1. MnNi14As (P4/mmm), neutral O interstitial, 32 atoms/cell: HISS net spin moment of the cell 30.72 μB, largest spin moment on one atom 4.262 μB
2. TlCuHfS3 (Cmcm), Br-for-S substitution (3-fold site), site fraction 1/18: r²SCAN (remark: doubtful) net spin moment of the cell 0.332 μB, largest spin moment on one atom 0.057 μB